Simulation summary

| Formula | Space group | Case | Theory | Remark | Surface energy [J/m²] |
|---|---|---|---|---|---|
| Sn5S6 | C2/m | (001) surface | r2SCAN+rVV10 | - | 0.31 |
| grumiplucite (Bi2HgS4) | - | (31-2) face | r2SCAN+rVV10 | - | 0.42 |
| monoclinic calcium magnesium vanadium oxide (Ca7MgV8O16) | C2/m, no. 12 | (12-1) face | r2SCAN | may be polar | 1.04 |
| cubic actinium titanium oxide (AcTiO3) | Pm-3m, no. 221 | (110) face | r2SCAN+rVV10 | - | 1.45 |
| tetragonal scandium niobium silicide (ScNb2Si2) | P4/mbm, no. 127 | (310) face | r2SCAN | - | 2.37 |
| Mg3Pd2Ga9 | Immm | (011) surface | r2SCAN+rVV10 | - | 1.01 |
| monoclinic cadmium indium fluoride (CdInF5) | C2/c, no. 15 | (110) face | r2SCAN | - | 0.36 |
| Lu2MgSe4 | Fd-3m | (311) surface | r2SCAN+rVV10 | - | 0.85 |
| hexagonal magnesium hafnium tantalum nitride (Mg2HfTa3N6) | P63/mcm, no. 193 | (11-22) face | r2SCAN | - | 2.42 |
| Fe2MnAl | I4/mmm | (112) surface | r2SCAN | - | 1.90 |
| (110) tetragonal TiSnO3 surface | P4mm, no. 99 | - | r2SCAN+U+rVV10 | - | 1.12 |
| tetragonal yttrium nickel aluminum germanide (Y2NiAl4Ge2) | I4/mmm, no. 139 | (001) face, no spin | r2SCAN | - | 1.15 |